Computed values

Q: What does HSE give for CsK2Br3 (space group P-3m1)?
A: The a-axis length is 4.860 angstrom and the c-axis length is 12.01 angstrom.

Task: estimate the r²SCAN result for PtReHf2 (space group Cmmm).
Answer: a-axis length 4.704 angstrom, unit cell dimension b 4.709 angstrom, c-axis length 6.396 angstrom, ρ 17.30 g/cc, average distance from each atom to its closest neighbor 2.834 angstrom and mean bond length at the Re site for 8-fold coordination 2.824 angstrom

Task: estimate the GGA-PBEsol result for SnRhLu (10-10) (space group P-62m) (thickness t = 13.0 Å).
Answer: work function φ 3.9 eV

Task: estimate the HSE result for a neutral Cu_i center in CuMgNaF6 (space group P312) (supercell size: 27 atoms).
Answer: calculated E_LUMO − E_HOMO 1.760 eV, cell spin magnetic moment 5 μ_B and highest spin magnetic moment among all atomic sites 1.243 μ_B

Task: estimate the HISS result for an atomically thin sheet of In2S3 (indium sulfide) (space group Pbam) (layer count 2).
Answer: electron band mass 0.26 m_e

Task: estimate the Stillinger-Weber (force field) result for Hg4ZnS2Se3 (space group F222).
Answer: volume per atom 26 Å^3/atom

Task: estimate the r²SCAN-L result for the (101) surface of PdNi2Al3 (space group P4/mmm) (13.8 Å film) (remark: doubtful: it includes the strain energy of another functional's geometry).
Answer: specific surface energy 2.0 J/m²

Q: What does LDA give for BiInRbCsI6 (space group R3) (remark: doubtful)?
A: The enthalpy of mixing ΔH_mix from the R3 end members Cs2InBiI6 and Rb2InBiI6 is 1.839 meV per atom.

Q: What does SG4 give for tetragonal dichromium boride?
A: The electronic density of states near the Fermi level (within about 0.4 eV) is 0.832 states/eV per atom.

Q: What does HSE give for a Sn_Ga center (site 5 of 6) in Ga6In2P7As (space group R3m) (substituted fraction x = 1/18)?
A: The calculated largest energy gap near the Fermi level is 1.249 eV and the calculated E_LUMO − E_HOMO is 0.000 eV.

Task: estimate the PBEsol+DMFT result for a neutral V_Nb center in NbTaZr2N4 (space group P3m1) (supercell size: 32 atoms).
Answer: long-time d-shell moment in the paramagnet (maximum over sites) 0.068 μ_B and largest instantaneous d-shell moment m_inst 1.557 μ_B

Task: estimate the r²SCAN result for a neutral Sb_i center in CuEuSb (space group P63/mmc) (supercell size: 24 atoms, reference: pure elements).
Answer: defect formation energy 2.3 eV

Q: What does r²SCAN give for In2Ni6N (1 1 1) (space group Fm-3m) (thickness t = 4.3 Å)?
A: The average distance from each atom to its closest neighbor is 2.076 angstrom, the film thickness (nucleus to nucleus) is 2.953 angstrom and the shortest nearest-neighbor distance is 1.891 angstrom.

Task: estimate the HSE result for a neutral O vacancy (site 3 of 3) in GeAl2O4 (space group Ama2) (42-atom cell, from the pure elements).
Answer: defect formation energy 6.1 eV

Q: What does r²SCAN give for a Ge_Si center in CeSi2 (cerium disilicide) (space group I41/amd) (substituted fraction x = 1/20)?
A: The a-axis length is 4.102 angstrom, the c-axis length is 14.16 angstrom, the average distance from the dopant site to its 3 nearest neighbors is 2.430 angstrom and the per-atom volume change ΔV/V0 is 0.552 %.

Q: What does r²SCAN give for InPdPt (0 1 0) (space group C2/m) (thickness t = 4.1 Å)?
A: The work function φ is 4.6 eV.